HSE06 gives tetragonal CsRbVF2Br4 (I-4m2, no. 119) a calculated band gap of 2.58 eV.
DSH predicts that triclinic indium hafnium tin oxide (In4HfSn2O12) (P1, no. 1) has a calculated band gap of 4.16 eV.
HISS+SOC predicts that the (11-20) surface of CsTlTe (P3m1) (14.9 Å film) has a calculated band gap of 1.41 eV.
HSE12s predicts that monoclinic magnesium palladium phosphide (MgPd3P) (P2_1/m, no. 11) has a calculated band gap of 0.00 eV.